Q: What does HSE06 ΔSCF on r²SCAN+rVV10 geometries give for a C atom (in C2H6Al; bonded to 3 H and Al) of reacted AlMe3 (split into C2H6Al (on Al and O) and CH3 (on Al)) on hydroxylated α-Al2O3(1-102), with 4.1 terminal OH and 4.1 bridging OH per nm² (coverage 0.82 per nm²) (remark: not checked against measurements; other products may be lower)?
A: The C 1s CLS (reference: C bonded to 3 H and Al in TMAl gas) is -0.97 eV.

Q: What does rev-vdW-DF2//r²SCAN+rVV10 give for the reaction AlCl2* → AlCl* + Cl* (decomposition of an adsorbed fragment; the group's Cl moves to a surface Si atom that is three or more bonds from its site) at neighbouring atoms of two dimers in one row (Si-AlCl2 and Si-Cl) on otherwise clean Si(001)-2×1 (2.36 nm² cell) (remark: r2SCAN+rVV10 missed its lab check on barriers; a higher saddle may lie on the way; the surface rearranged as it relaxed)?
A: The energy barrier is 0.21 eV, the reverse activation energy is 0.06 eV and the overall energy barrier (largest rise from any state to a subsequent one) is 0.46 eV.

Q: What does DFT (r2SCAN) give for the 4H polytype of SiC (P6₃mc) with vanadium substituted for 6.25% of its silicon atoms (3.0×10²¹ dopants per cm³) (periodic array of neutral dopants, site beside 4 C (quasi-cubic), at the undoped r2SCAN lattice, no spin-orbit coupling) (remark: not checked against measurements)?
A: The mean energy of the second-lowest majority-spin V d level in the conduction band relative to the VBM is 4.63 eV, the onset of the second-lowest majority-spin V d-derived conduction-band level above the VBM is 3.84 eV, the upper edge of the second-lowest majority-spin V d resonance in the conduction band relative to the VBM is 5.43 eV, the filling of the second-lowest majority-spin V d level in the conduction band is 0.0 % and the V site projection of the second-lowest spin-majority V d-derived conduction-band state is 32 %.

Task: estimate the RPBE result for diffusion of the Al self-interstitial along the coincidence interface of RuAl(110) with Ti(0001) (matched at 10:18 surface cells, rotated by 5.3°, Ti strained by -2.2% and -4.2%) (remark: the same calculation in r2SCAN missed its lab check; an idealized interface; metastable, as the host can rebuild around the defect; a path might leave an antisite behind; may depend on the cell's width; the defect's lowest form includes an antisite, and might come apart).
Answer: migration barrier along the easiest direction, referenced to bulk 1.64 eV and migration barrier in the easiest direction minus the bulk's, plus the segregation energy -0.16 eV

Q: What does HISS give for interstitial H in amorphous In-Ga oxide (In:Ga = 2:1) (180-atom sample no. 7, Fermi level at the conduction band minimum, against ½H2) (remark: a learned potential made the glass; not checked against measurements)?
A: The E_form at the most stable site (OH beside 2 trapped e⁻, q = -1) is 0.20 eV.

Q: What does r²SCAN+rVV10 give for WSe2 [No. 194] (2H polytype, in shear on (0001) along [1-100], other stresses relaxed)?
A: The E_strain at shear strain γ = 1.4% is 0.2 meV atom⁻¹, the E_strain at shear strain γ = 2.4% is 0.6 meV atom⁻¹, the E_strain at shear strain γ = 3% is 0.9 meV atom⁻¹, the E_strain at shear strain γ = 3.5% is 1.2 meV atom⁻¹, the E_strain at shear strain γ = 4.4% is 1.7 meV atom⁻¹ and the E_strain at shear strain γ = 5.2% is 2.4 meV atom⁻¹.

Task: estimate the hybrid DFT (HSE06) result for the H_i–Ge_Si complex in quartz (SiO2) [No. 154] (in its lowest form at each charge) (remark: not checked against measurements).
Answer: (+1/-1) charge transition level above the VBM at -1.5% hydrostatic volume change 4.675 eV, (+1/-1) charge transition level above the VBM at +1.5% hydrostatic volume change 4.560 eV, Fermi level above EV at which the stable charge state changes between +1 and -1, with -2% biaxial strain in the (001) plane 4.792 eV, Fermi level above EV at which the stable charge state changes between +1 and -1, with +2% biaxial strain in the (001) plane 4.443 eV, CTL (+1/-1) from the valence band edge at -1% strain, [100] uniaxial loading, most favourable orientation 4.643 eV and CTL (+1/-1) from the valence band edge at +1% strain, [100] uniaxial loading, most favourable orientation 4.563 eV

Task: estimate the DFT (r2SCAN) result for Sn_i in amorphous Ta40W35Si25 (relaxed from the largest voids, mean over sites) (remark: this method missed its lab check; a learned potential made the glass; an estimate, as the glass settled further at some sites; single hops understate the barrier to diffusion).
Answer: transition-state solution energy for the easiest hop, relative to bulk tin 3.74 eV

Q: What does r²SCAN on r²SCAN+rVV10 geometries give for the reaction Si-H + NH3 → Si-NH2 + H2 of one molecule with one Si-H bond in Si-rich hydrogenated amorphous silicon nitride (a-SiN:H, 13 at.% H, Si52N56H16 supercell) (at one 1.48 Å bond picked as typical, with the attacked Si bonded to H at 1.48, N at 1.75, N at 1.76 and Si at 2.25 Å, and the leaving H to 1 Si) (remark: the same calculation in r2SCAN+rVV10 missed its lab check on reaction energies; the glass is a bond-switching model)?
A: The ΔEr (free gas + empty glass → reacted glass + free gaseous byproduct, < 0 if favorable) is -0.07 eV.

Q: What does optB88-vdW//rev-vdW-DF2 give for the reaction Ni(CH2CHCH2)(Cp)* → Ni(Cp)* + CH2CHCH2* on Ni/Si-terminated NiSi(111) precovered with 3.5 CH3 per nm² (1.16 nm² cell) (remark: the same calculation in rev-vdW-DF2 missed its lab check on clean surfaces' barriers; the layer rearranges into a higher form than its reference, and a lower one may exist; DFT didn't follow the whole path; it binds differently on the clean surface)?
A: The transition-state energy relative to that on the clean surface, both referenced to the gas phase is 0.67 eV.

Task: estimate the harmonic transition-state theory on r²SCAN+rVV10//rev-vdW-DF2 result for the reaction AlH(dmap)* → AlH* + dmap* on Ni(111) (dmap: 1-dimethylamino-2-propoxide) (remark: the same calculation in rev-vdW-DF2 missed its lab check on barriers; DFT didn't follow the whole path).
Answer: log10(k1/s⁻¹), forward step, T = 200 °C 8.6, log10(k1/s⁻¹), forward step, T = 300 °C 9.4, log10(k1/s⁻¹), forward step, T = 400 °C 10.0 and base-10 logarithm of the per-site reverse rate constant in s⁻¹ at 300 °C and unit coverages 6.7

Task: estimate the ωB97M-V/SMD//B3LYP-D4 result for the third transition state for neutral hydrolysis of the Si-O bond of SiF3-OSi(OH)3, a cluster model of SiO2, in pure water (4 further explicit waters, in pure water, associative path; at this point: H transfer).
Answer: bond order (Wiberg) of the Si–O linkage to the departing fragment 0.43, charge of the central Si in Knizia's intrinsic atomic orbital scheme 2.02 e and IAO partial charge of the leaving oxygen atom -0.93 e

Q: What does binary-encounter-Bethe (BEB) theory on Hartree-Fock orbitals with an ωB97M-V threshold give for gaseous RuEt (name: ethylruthenium) (remark: not checked against measurements; a species has a lower, rearranged form)?
A: The k_ion (Maxwellian electrons, kBT = 2 eV) is 1.1e-15 m³/s, the k_ion (Maxwellian electrons, kBT = 3 eV) is 5.7e-15 m³/s, the k_ion (Maxwellian electrons, kBT = 5 eV) is 2.6e-14 m³/s and the k_ion (Maxwellian electrons, kBT = 10 eV) is 1.1e-13 m³/s.

Q: What does r²SCAN+rVV10 give for monoclinic P21/c HfO2 doped with 12.5% Ti on the cation sites (clamped to the polar phase's (001) plane at 0% biaxial strain, in its own lowest orientation, one quasi-random Hf28Ti4O64 cell) (remark: not checked against measurements)?
A: The energy above the polar Pca2_1 film is -44.4 meV per formula unit.

Task: estimate the PBEsol ΔSCF on r²SCAN+rVV10 geometries result for an F atom (in F5W; bonded to W; F-W 1.87 Å; one of 2 alike) of reacted WF6 (split into F5W (on Ga and O) and F (on Ga)) on clean β-Ga2O3(010) slab (coverage 0.73 per nm²) (remark: its lab check passed, but had no case like this; the surface is metastable, as it has a lower form; other products may be lower).
Answer: F 1s binding energy (referenced to the vacuum level of the adsorbate-free surface, calibrated to one measured line) 691.05 eV

Task: estimate the DFT (r2SCAN) result for Ga migration by the interstitial mechanism in BN [F-43m] (path: the lowest for long-range travel, charge +1) (remark: a rival form or path lies close; not checked against measurements).
Answer: lowest eigenvalue of the saddle-point elastic dipole tensor relative to the orientation-averaged ground state (positive for lattice expansion) -29.3 eV, middle principal value of the elastic dipole difference between the transition state and the orientational average of the ground state, positive for expansion -5.3 eV and maximum eigenvalue of the elastic dipole difference P_saddle − ⟨Pgs⟩, with ⟨ ⟩ the average over orientations (positive = expansive) 36.1 eV

Task: estimate the HSE06 ΔSCF result for a Zn atom (bonded to 4 O at 1.86 to 2.18 Å; 2.7 Å from the defect's centre; 2.6 Å into the amorphous InGaZn4O7 from the interface) at an O vacancy (charge +2; 2.7 Å into the amorphous InGaZn4O7 from the interface) in a stack of bilayer of a-HfO2 on top of a-InGaZn4O7 (remark: atoms' shifts narrowly missed their lab check; one small model of the interface; includes a wider rearrangement of the stack).
Answer: Zn 2p XPS peak shift toward higher binding energy from the average position inside the amorphous InGaZn4O7 before the defect is introduced 0.41 eV

Q: What does r²SCAN + T-matrix give for the point defect Co_Al in wurtzite AlN (charge -1, 3 unpaired electrons) (remark: not checked against measurements; the defect's scattering is probably a little low; a charged defect's resonance can depend on the cell's size; leaves out scattering by the defect's spin or reorientation)?
A: The lowest resonance frequency in phonon scattering from the phase shifts, including broad resonances is 4.9 THz.

Q: What does r²SCAN+rVV10 give for the band of the in-plane vibration of H bonded to three Mo (mixed with the up-and-down vibration of H bonded to three Mo; the higher in wavenumber of 2 such; one mode per cell) at the reacting site after the step H2O → OH* + H* (H2O dissociates at a bond to H) on Mo(110) (clean) (1.1 nm² cell) (remark: not checked against measurements; the product may have lower forms)?
A: The IR band intensity per simulation cell (electric field along the surface normal) is 0.2 km/mol.

Task: estimate the RPBE on rescaled r²SCAN geometries result for Br diffusing interstitially in Ti5Si3 [No. 193] (remark: not checked against measurements).
Answer: diffusion barrier along [001] without ZPE correction 2.52 eV and diffusion barrier along [001] with r2SCAN zero-point correction 2.51 eV

Q: What does DFT (r2SCAN) give for the v_Ge–S_Ge complex in diamond-cubic Ge (in its lowest form at each charge)?
A: The P_min (q = +1, EF at VBM), lowest principal value of the elastic dipole tensor Pij (P > 0 for expansion) is -16.3 eV, the middle of the three eigenvalues of the elastic dipole P, charge state q = +1, Fermi level pinned at the VBM, P > 0 for expansion is -7.2 eV and the maximum principal elastic dipole, charge +1, EF − E_VBM = 0 (positive for expansion) is 4.1 eV.

Task: estimate the HSE06 + one-dimensional multiphonon theory result for the point defect As_O in wurtzite ZnO (net spin 0 μB at charge +3 and 1 μB at charge +2) (remark: it has rearranged away from the named sites; the same atoms are lower as another defect; a lower electronic state was found; one charge is never the lowest (negative U); one vibration describes it poorly; from an extrapolated curve; other routes probably dominate; such values missed their lab check badly, and real capture can be far faster).
Answer: electron trapping cross-section at room temperature, direct multiphonon mechanism, trap charge +3 before capture 2.9e-15 cm², electron trapping cross-section at 150 K, direct multiphonon mechanism, trap charge +3 before capture 7.3e-17 cm², electron trapping cross-section at 450 K, direct multiphonon mechanism, trap charge +3 before capture 1.1e-14 cm², electron trapping coefficient at room temperature via direct multiphonon emission, trap charge state +3 prior to capture 6.9e-08 cm³/s and Eσ for electron capture near 300 K, initial charge state q = +3 0.10 eV

Task: estimate the r²SCAN+rVV10//rev-vdW-DF2 result for the reaction Ru(acac)3* + H* → Ru(acac)2* + Hacac* on Al-terminated RuAl(100) precovered with 11.2 H per nm² (1.61 nm² cell, Hacac: acetylacetone (enol), acac: acetylacetonate) (remark: the same calculation in rev-vdW-DF2 missed its lab check on clean surfaces' barriers; the barrier may be far too high, as the path may not begin at the reactant's lowest pose; a lower path, on which other bonds change too, may exist; the clean surface's value is doubtful; only an estimate, as no saddle converged; the clean surface's cell may differ in width; it binds differently on the clean surface).
Answer: transition-state energy relative to that on the clean surface, both referenced to the gas phase 0.90 eV

Q: What does r²SCAN+rVV10 give for antipolar orthorhombic (Pbca) Hf0.5Zr0.5O2 with Sr on 3.12% of the cation sites and W on 3.12% of the cation sites (stress-free, one quasi-random Hf15Zr15SrWO64 cell)?
A: The ECN(Sr) is 6.8, the mean bond length of strontium atoms is 2.390 Å, the ECN(Hf) is 6.8, the mean bond length of hafnium atoms is 2.135 Å, the ECN(Zr) is 6.7 and the mean bond length of zirconium atoms is 2.146 Å.

Q: What does r²SCAN+rVV10 give for rhodium (100) surface, bare before adsorption, with 10.5 × 10¹⁴ H atoms/cm² adsorbed (1.15 nm² cell) (remark: its electronic state is in doubt; r2SCAN+rVV10's magnetism here may be an artefact)?
A: The broken backbonds per supercell is 0.

Task: estimate the HSE06 ΔSCF on r²SCAN geometries result for the v_O–Ba_Hf complex in monoclinic HfO2 [No. 14] (charge -2, on the O site with 3 Hf at 2.04 to 2.14 Å, atom: O with 2 Hf at 1.94 to 2.04 Å and 1 Ba at 2.39 Å, 2.4 Å from the defect) (remark: such values missed their lab check).
Answer: O 1s core-level shift relative to the same site in the perfect crystal -1.15 eV and O 1s core-level binding energy shift relative to the average over O sites in the perfect crystal -1.41 eV

Task: estimate the ωB97X-D3(BJ) result for gaseous Co(CO)(NO)(NCMe)⁻ (doublet, rearranged, anion of: (acetonitrile)(carbonyl)(nitrosyl)cobalt).
Answer: net atomic charge of cobalt in the Hirshfeld scheme 0.02 e and Hirshfeld atomic spin population of cobalt -1.01

Q: What does r²SCAN+rVV10//rev-vdW-DF2 give for Ir(C5H7O2)(CO)2 adsorbed on Ir(211) with 2.2 preadsorbed Si per nm² (1.82 nm² cell, acac: acetylacetonate) (remark: the same calculation in rev-vdW-DF2 missed its lab check on clean surfaces)?
A: The Ead (negative = bound) is -4.03 eV.

Task: estimate the r²SCAN+rVV10 result for a top Sc atom (originally bonded to 6 F) carrying 2 HCOO (the surface has 2 F fewer) on ScF3(100) at its sixfold site (1.62 nm² cell).
Answer: Sc Bader charge 2.26 e, overall QTAIM (Bader) charge of the ligands -1.42 e, outward displacement of the Sc atom -0.20 Å, shortest bond distance from the Sc atom to the surface 2.01 Å and number of remaining Sc–surface bonds 4

Q: What does r²SCAN+rVV10 give for one Sr atom on a free-standing trigonal-prismatic (1H) MoTe2 monolayer missing one Te atom from its upper face (at the transition state for passing through)?
A: The E_def of the sheet is 4.90 eV.

Q: What does r²SCAN + Kubo-Greenwood on PBEsol geometries give for randomly placed Mo atoms on Zr sites in ZrN [Fm-3m] (2.9 per 100 lattice sites, or 6% of the Zr sites, atoms at rest, averaged over directions)?
A: The ρ_res is 27.2 μΩ-cm and the concentration-normalised residual resistivity of the defects is 9.4 μΩ cm per % of sites.

Q: What does B3LYP-D4/C-PCM give for the first intermediate in the aqueous cleavage of the Si-C bond of Si(OH)2F-CH3 (a cluster model of a low-k organosilicate) by two HF (3 further explicit waters, etchant at 1 mol/L, its parts already together, associative path; at this point: adduct)?
A: The Si–C_LG distance (LG: leaving group) is 1.867 Å.